Calculated properties

InGaZnO₄ in the amorphous phase, O atom (bonded to 1 In, 1 Ga and 2 Zn; 3.59 Å from the defect) at an O vacancy (charge +2; the missing O was bonded to 1 In and 3 Zn; nearest metals Zn at 2.0 Å, Zn at 2.1 Å, In at 2.3 Å, Zn at 2.6 Å and In at 3.2 Å); r2SCAN meta-GGA (remark: such values missed their lab check; a learned potential made the glass); C_Q(¹⁷O): -2.85 MHz; electric field gradient asymmetry parameter: 0.45